{"formula": "Bi3Te", "sg": "Pmm2", "xc": "r²SCAN with spin-orbit coupling", "Fermi-surface-averaged spin splitting in r²SCAN [meV]": 59}
{"formula": "Pd4Au5", "sg": "I4/mmm", "xc": "r2SCAN", "density [g/cm3]": 15.96, "ΔE vs. competing phases [meV per atom]": 9, "E_coh [eV/atom]": 3.82, "D(E_F) [per eV per atom]": 0.41}
{"formula": "V2Si4O11", "sg": "P-1", "xc": "r²SCAN+U", "density [g/cm3]": 3.30, "ΔE vs. competing phases [meV per atom]": 89}
{"formula": "Th2IrAu", "sg": "Fm-3m", "xc": "r2SCAN", "density [g/cm3]": 14.68, "E_coh [eV/atom]": 6.26, "D(E_F) [per eV per atom]": 1.005}
{"formula": "pyrite-type zinc diselenide", "xc": "G0W0 with spin-orbit coupling", "calculated band gap E_g [eV]": 1.72}
{"formula": "La2Hg3", "sg": "I4/mmm", "xc": "r2SCAN", "E_form [eV/atom]": -0.54}
{"formula": "AuAlO2", "sg": "R-3m", "xc": "r2SCAN", "E_form [eV/atom]": -2.08}
{"formula": "Ti3GaO", "sg": "Pm-3m", "xc": "r²SCAN+rVV10", "mean atomic volume [A^3/atom]": 13.7}
{"formula": "Nb2V2C3", "sg": "C2/m", "xc": "r2SCAN", "mean atomic volume [A^3/atom]": 11.4}
{"formula": "cubic MnTi2O4", "case": "double counting: following, kelvin: 600", "xc": "r²SCAN+DMFT at 600 K", "magnetic-ion PDOS normalized to the total DOS at the poorer DMFT gap edge (0 when the gap is absent or determined by a wide band) [%]": 0.00}
{"formula": "Sc4GaS3", "sg": "I4/mmm", "case": "(100) surface", "xc": "r2SCAN", "work function φ [eV]": 3.45}
{"formula": "CsPd2O3", "sg": "R-3m", "xc": "r2SCAN", "κ_L along the highest-κ direction at room temperature (r2SCAN, BTE) [W m⁻¹ K⁻¹]": 8.68}
{"formula": "Sc5Se4S", "sg": "I4/m", "xc": "PBEsol", "bulk modulus [GPa]": 91}
{"formula": "Ba5Nb2O9(O2)", "sg": "C2/c", "xc": "r²SCAN+rVV10", "mean atomic volume [A^3/atom]": 15.9}
{"formula": "CdGaSbS", "sg": "R3m", "xc": "r²SCAN+rVV10", "κ_L along a at room temperature (BTE, r2SCAN) [W m⁻¹ K⁻¹]": 12.75, "κ_ph(300 K) parallel to b from the Peierls–Boltzmann equation at the r²SCAN level [W m⁻¹ K⁻¹]": 12.75, "phonon thermal conductivity along the c axis at room temperature from r2SCAN Boltzmann transport calculations [W m⁻¹ K⁻¹]": 10.86, "phonon mean free path at 50% cumulative lattice thermal conductivity at room temperature (BTE, r2SCAN) [nm]": 130.4, "isotopically pure average lattice thermal conductivity at room temperature (r2SCAN, BTE) [W m⁻¹ K⁻¹]": 12.39, "four-phonon contribution to the total scattering rate of heat-carrying phonons at room temperature (BTE, r2SCAN) [%]": 18.6}
{"formula": "Hg2CdZnS4", "sg": "I-42m", "xc": "r²SCAN+rVV10", "E_form [eV/atom]": -0.54}
{"formula": "Pr2CuFeO6", "sg": "P21/c", "xc": "r²SCAN+U", "remark": "4f moments left out", "maximum magnetic moment on an individual atom [μB]": 3.77, "magnetisation μ_0M [T]": 0.30, "energy of the lowest non-ferromagnetic order relative to the ferromagnetic state [meV per magnetic atom]": -190}
{"formula": "MgV2O5", "sg": "Cmcm", "xc": "r²SCAN+U+rVV10", "maximum magnetic moment on an individual atom [μB]": 0.70, "magnetisation μ_0M [T]": 0.00, "energy of the lowest non-ferromagnetic order relative to the ferromagnetic state [meV per magnetic atom]": -3}
{"formula": "Dy4SnTe3", "sg": "I4/mmm", "xc": "r²SCAN+rVV10", "E_form [eV/atom]": -1.46}
{"formula": "Hg2Cd", "sg": "I4/mmm", "xc": "r2SCAN", "mean atomic volume [A^3/atom]": 23.9}
{"formula": "SrCdF4", "sg": "I4_1/a", "case": "(101) surface", "xc": "r2SCAN", "surface energy γ [J/m2]": 0.65}
{"formula": "BaBi2", "sg": "Cmcm", "xc": "r²SCAN+rVV10, from the Fermi surface", "mean plasma energy ħω_p [eV]": 3.85}
{"formula": "Ge2Se3", "sg": "P-3m1", "case": "(0001) surface", "xc": "r²SCAN+rVV10", "work function φ [eV]": 5.06}
{"formula": "InGaBi2", "sg": "P-4m2", "xc": "PBEsol", "mean atomic volume [A^3/atom]": 27.5}